Computed values

magnesium cadmium chromium selenide (MgCdCr4Se8) (space group #216) by LAK => highest spin moment of any atom 3.191 μB, mixing enthalpy with respect to Fd-3m CdCr2Se4 and Fd-3m MgCr2Se4 1.389 meV atom⁻¹